Task: estimate the HSE06 result for a (010)-oriented surface of Ag$_2$AsS$_4$Tl (I222, #23) (film thickness 16.9 Å).
Answer: computed smallest direct gap 2.339 eV

Task: estimate the r²SCAN result for a (100) film of B$_2$C$_2$Sr (thickness ≈ 8 Å, indexed as {110} in the underlying tetragonal cell).
Answer: computed smallest direct gap 1.703 eV

Q: What does HSE06 give for a (11-20)-oriented surface of ordered In$_{0.5}$Al$_{0.5}$Sb$_{0.5}$As$_{0.5}$ (P3m1, #156) (film thickness 8.6 Å)?
A: The computed smallest direct gap is 1.798 eV.

Q: What does GW (G0W0 from PBEsol) give for B$_2$NP (Pmn2$_1$, #31)?
A: The computed smallest direct gap is 1.380 eV.

Task: estimate the HSE06 result for the (11-20) surface of Li3CuCl4 (R3m) (9.5 Å film).
Answer: computed smallest direct gap 4.096 eV

Q: What does r²SCAN give for CaHfO3 (R-3)?
A: The computed smallest direct gap is 5.723 eV.

Q: What does HISS give for a (100)-oriented surface of GaI$_5$Na$_4$ (C2/m, #12) (film thickness 6.6 Å)?
A: The computed smallest direct gap is 3.582 eV.

Task: estimate the LDA result for a (110)-oriented surface of chalcopyrite CuGaSe$_2$ (I-42d, #122) (film thickness 7.9 Å).
Answer: computed smallest direct gap 1.070 eV
As measured, bulk CuGaSe2 (chalcopyrite, I-42d) has a band gap of 1.68 eV (300 K).

Q: What does HSE06 give for the (100) surface of In4GaP2As3 (C2) (9.3 Å film)?
A: The computed smallest direct gap is 1.633 eV.

Task: estimate the HSE06 result for a (100)-oriented surface of AgS$_2$Y (P2/m, #10) (film thickness 19.4 Å).
Answer: computed smallest direct gap 3.008 eV

Task: estimate the HSE06 result for the (100) surface of RbKSb2S4 (C2) (19.0 Å film).
Answer: computed smallest direct gap 2.443 eV

Q: What does HISS give for PbSn2S2Se (Cmc21)?
A: The computed smallest direct gap is 1.326 eV and the hole mass (harmonic mean over directions) is 0.309 m_e.